r²SCAN, against HSE06's band edges run on tetragonal GaBAs2 (I-42d), H in an interstitial position finished: donor ionization energy = 0.89 eV, acceptor ionization energy = 0.60 eV, min(ET − EV, EC − ET) for the deepest defect level = 0.60 eV, formation energy of H_i⁺ at the VBM = 1.67 eV
r2SCAN run on triclinic Ta6Ru7 (P-1) finished: theoretical band gap = 0.0 eV